DFT results

When YMnPO in P4/nmm is calculated with DFT-r2SCAN, the largest atomic moment is 3.57 μB, the magnetisation is 0.00 T and the lead of parallel spins over the best other order is -472 meV per magnetic atom.